Calculated properties

Formula & Symmetry & Theory & Modulus of rigidity (G) [GPa] & Young's modulus (Y) [GPa] \\
\hline
Ge2OsSi21O48 & P1 & r2SCAN & 40 & 90 \\
PbY₂O & I4̄2d, tetragonal & r2SCAN & 28 & 73 \\
GaSn2As & I-42d & r2SCAN+rVV10 & 30 & 76 \\
Pt₂BaO₆ & P3̄1m, trigonal & r2SCAN+rVV10 & 34 & 91 \\